Calculated properties

Task: estimate the DFT (PBE) result for ReO3-type WO₃ (ε_[001] = -3%, uniaxial) (remark: doubtful).
Answer: mean electron mass 0.24 electron masses
Experiment gives unstrained WO3 (P21/c) an electron mass of 0.9 m_e (298 K, approximate value).

Q: What does DFT (PBE) give for cubic perovskite PbSnO₃?
A: The mean electron mass is 0.25 electron masses.

Task: estimate the DFT (PBEsol) result for Ag3YBr6 (Fm-3m) (on the lattice of Na3YBr6) (remark: doubtful: the gap is so narrow that the bands may be inverted).
Answer: mean electron mass 0.30 electron masses

Q: What does RPBE give for Sc2ZnSnO6 (P-6m2)?
A: The mean electron mass is 0.53 electron masses.